Relaxed structures from a DFT study of CH2C(C)CH adsorbed on Al-terminated RuAl(100) precovered with 1.9 tmm per nm²

They can include metastable forms and reference structures, such as a clean host or a free molecule. Learned potentials proposed many of the starting structures, and made any amorphous part.

A slab (Al48C12H15Ru36), relaxed in rev-vdW-DF2 with the first 48 atoms held:
111
Lattice="10.7907 0 0 -4.1503 9.9606 0 0 0 25" pbc="T T F"
Al 0 0 6
Al 4.15 0.83 6
Al 8.3 1.66 6
Al 1.66 2.49 6
Al 5.81 3.32 6
Al -0.83 4.15 6
Al 3.32 4.98 6
Al 7.471 5.81 6
Al 0.83 6.64 6
Al 4.98 7.471 6
Al -1.66 8.3 6
Al 2.49 9.131 6
Ru 2.075 0.415 7.496
Ru 6.225 1.245 7.496
Ru -0.415 2.075 7.496
Ru 3.735 2.905 7.496
Ru 7.886 3.735 7.496
Ru 1.245 4.565 7.496
Ru 5.395 5.395 7.496
Ru -1.245 6.225 7.496
Ru 2.905 7.056 7.496
Ru 7.055 7.886 7.496
Ru 0.415 8.716 7.496
Ru 4.565 9.546 7.496
Al 0 0 8.993
Al 4.15 0.83 8.993
Al 8.3 1.66 8.993
Al 1.66 2.49 8.993
Al 5.81 3.32 8.993
Al -0.83 4.15 8.993
Al 3.32 4.98 8.993
Al 7.471 5.81 8.993
Al 0.83 6.64 8.993
Al 4.98 7.471 8.993
Al -1.66 8.3 8.993
Al 2.49 9.131 8.993
Ru 2.075 0.415 10.489
Ru 6.225 1.245 10.489
Ru -0.415 2.075 10.489
Ru 3.735 2.905 10.489
Ru 7.886 3.735 10.489
Ru 1.245 4.565 10.489
Ru 5.395 5.395 10.489
Ru -1.245 6.225 10.489
Ru 2.905 7.056 10.489
Ru 7.055 7.886 10.489
Ru 0.415 8.716 10.489
Ru 4.565 9.546 10.489
Al 0.847 6.655 11.945
Al -1.652 8.324 11.943
Al 4.199 0.884 12.022
Al 8.307 1.587 12.015
Al 1.67 2.531 11.972
Al 5.748 3.297 12.029
Al -0.827 4.119 11.962
Al 3.302 4.955 12.018
Al 7.431 5.801 11.974
Al 5.017 7.452 11.97
Al 2.503 9.2 12.007
Al 6.624 9.95 12
Ru 2.085 0.468 13.436
Ru 7.869 3.662 13.378
Ru -1.251 6.214 13.398
Ru 2.935 7.095 13.429
Ru -0.35 2.09 13.536
Ru 1.168 4.577 13.55
Ru 7.079 7.856 13.522
Ru 0.463 8.797 13.506
Ru 3.661 2.925 13.617
Ru 5.367 5.391 13.564
Ru 4.596 9.448 13.564
Ru 6.234 1.341 13.845
Al 0.809 6.687 14.68
Al -1.625 8.3 14.667
Al 8.612 1.403 14.917
Al 7.52 5.732 14.889
Al 1.616 2.584 15.005
Al -1.023 4.195 14.983
Al 3.186 5.141 14.981
Al 5.076 7.426 14.977
Al 2.516 9.039 15.043
Al -3.984 9.919 14.981
Al 4.017 0.806 15.058
C 7.314 2.768 15.163
Al 5.405 3.499 15.207
C 7.335 3.512 16.409
C 8.306 4.591 16.462
C 0.795 0.062 17.041
C 3.012 5.803 17.034
C 3.289 0.556 17.07
C 1.63 2.389 17.118
C 3.49 7.167 17.149
C 4.899 7.395 17.09
C 2.6 8.313 17.062
C 1.905 0.989 17.162
C 6.135 3.374 17.214
H 1.959 5.661 17.318
H -3.117 8.991 17.336
H -0.702 9.462 17.338
H 5.834 2.336 17.415
H 0.631 2.704 17.444
H 5.541 6.566 17.41
H 1.563 8.102 17.361
H 5.244 8.375 17.436
H 2.432 3.05 17.462
H 8.428 5.048 17.458
H -0.107 0.418 17.561
H 3.968 1.205 17.642
H 3.663 5.081 17.55
H 2.986 9.191 17.605
H 6.009 4.043 18.071

A slab (Al48C8H12Ru36), relaxed in rev-vdW-DF2 with the first 48 atoms held:
104
Lattice="10.7907 0 0 -4.1503 9.9606 0 0 0 25" pbc="T T F"
Al 0 0 6
Al 4.15 0.83 6
Al 8.3 1.66 6
Al 1.66 2.49 6
Al 5.81 3.32 6
Al -0.83 4.15 6
Al 3.32 4.98 6
Al 7.471 5.81 6
Al 0.83 6.64 6
Al 4.98 7.471 6
Al -1.66 8.3 6
Al 2.49 9.131 6
Ru 2.075 0.415 7.496
Ru 6.225 1.245 7.496
Ru -0.415 2.075 7.496
Ru 3.735 2.905 7.496
Ru 7.886 3.735 7.496
Ru 1.245 4.565 7.496
Ru 5.395 5.395 7.496
Ru -1.245 6.225 7.496
Ru 2.905 7.056 7.496
Ru 7.055 7.886 7.496
Ru 0.415 8.716 7.496
Ru 4.565 9.546 7.496
Al 0 0 8.993
Al 4.15 0.83 8.993
Al 8.3 1.66 8.993
Al 1.66 2.49 8.993
Al 5.81 3.32 8.993
Al -0.83 4.15 8.993
Al 3.32 4.98 8.993
Al 7.471 5.81 8.993
Al 0.83 6.64 8.993
Al 4.98 7.471 8.993
Al -1.66 8.3 8.993
Al 2.49 9.131 8.993
Ru 2.075 0.415 10.489
Ru 6.225 1.245 10.489
Ru -0.415 2.075 10.489
Ru 3.735 2.905 10.489
Ru 7.886 3.735 10.489
Ru 1.245 4.565 10.489
Ru 5.395 5.395 10.489
Ru -1.245 6.225 10.489
Ru 2.905 7.056 10.489
Ru 7.055 7.886 10.489
Ru 0.415 8.716 10.489
Ru 4.565 9.546 10.489
Al 4.174 0.863 12.002
Al 8.279 1.636 12.004
Al 1.662 2.513 11.984
Al 5.798 3.291 12.004
Al -0.827 4.127 11.964
Al 3.328 4.956 11.988
Al 7.448 5.804 11.964
Al 0.827 6.651 11.951
Al 5.001 7.482 11.984
Al -1.649 8.302 11.951
Al 2.512 9.165 12.001
Al 6.615 9.958 11.988
Ru 2.075 0.448 13.441
Ru 2.936 7.067 13.441
Ru -0.398 2.042 13.542
Ru 7.876 3.72 13.517
Ru 1.262 4.577 13.501
Ru 5.358 5.398 13.541
Ru -1.256 6.208 13.469
Ru 7.06 7.905 13.502
Ru 0.441 8.754 13.518
Ru 3.706 2.914 13.601
Ru 4.586 9.521 13.602
Ru 6.183 1.18 13.666
Al 0.832 6.657 14.691
Al -1.644 8.308 14.692
Al 8.309 1.636 14.809
Al 5.787 3.318 14.807
Al -0.812 4.143 14.753
Al 7.458 5.824 14.752
Al 4.022 0.801 15.047
Al 1.638 2.553 14.953
Al 3.272 5.086 15.003
Al 5.049 7.473 14.954
Al 2.515 8.999 15.048
Al -4.031 9.956 15.005
C 3.096 5.758 17.049
C 0.809 0.091 17.052
C 3.31 0.587 17.072
C 1.648 2.414 17.081
C 4.92 7.422 17.082
C 2.597 8.258 17.074
C 1.924 1.016 17.158
C 3.524 7.141 17.158
H 2.053 5.58 17.348
H 0.649 2.733 17.4
H 2.447 3.085 17.412
H 5.597 6.619 17.397
H 1.565 8.012 17.363
H 5.236 8.414 17.418
H -3.105 9.021 17.351
H -0.673 9.5 17.358
H -0.085 0.454 17.582
H 3.993 1.25 17.625
H 3.774 5.07 17.578
H 2.951 9.142 17.624
